We ran HSE06 on a (010) thin film of Ca3YZr2N6 (~10 Å thick ({11-20} of the parent hexagonal lattice)) and found that its density of states within about 0.2 eV of the Fermi level is 0.370 states/eV per atom. We ran PBEsol on Ag2Cu3Al2 [C2/m] and found that its density of states within about 0.2 eV of the Fermi level is 0.261 states/eV per atom. We ran r2SCAN+SOC on a (0 0 1) slab of Sc4BBi2 [I4/mmm] (7.5 Å slab) and found that its density of states within about 0.2 eV of the Fermi level is 0.771 states/eV per atom. When a (11-20) slab of MgV4GaC2 [P-6m2] (7.3 Å slab) is calculated with HSEsol, the density of states within about 0.2 eV of the Fermi level is 0.476 states/eV per atom. We ran PBEsol on a (0 1 0) slab of Ca3Ni2Sn4 [C2/m] (4.6 Å slab) and found that its density of states within about 0.2 eV of the Fermi level is 0.707 states/eV per atom. We ran r2SCAN+SOC on CaLa2P [R-3m] and found that its density of states within about 0.2 eV of the Fermi level is 1.304 states/eV per atom and its mean Fermi velocity is 2.028 10⁵ m/s. When a (0 0 1) slab of Y3Cu4Si2 [C2/m] (7.7 Å slab) is calculated with LDA, the density of states within about 0.2 eV of the Fermi level is 0.527 states/eV per atom. We ran r²SCAN on Hf2NbCN2 [I4mm] and found that its density of states within about 0.2 eV of the Fermi level is 0.292 states/eV per atom. We ran HSE06 on the (100) surface of Ta4Ru [I4/m] (10.8 Å film) and found that its density of states within about 0.2 eV of the Fermi level is 0.466 states/eV per atom. When a (1 0 0) slab of YRh2As2 [P4/nmm] (8.3 Å slab) is calculated with LDA, the density of states within about 0.2 eV of the Fermi level is 0.598 states/eV per atom. We ran SOGGA on a (1 0 0) slab of Ni3Fe [P4/nmm] (4.9 Å slab) and found that its density of states within about 0.2 eV of the Fermi level is 1.763 states/eV per atom, its spin polarisation near the Fermi level is -78.81 % and its largest spin moment on one atom is 2.848 μB. We ran LDA on the (110) surface of MgNi2Ga [P4/mmm] (8.3 Å film) (remark: doubtful) and found that its density of states within about 0.2 eV of the Fermi level is 0.491 states/eV per atom.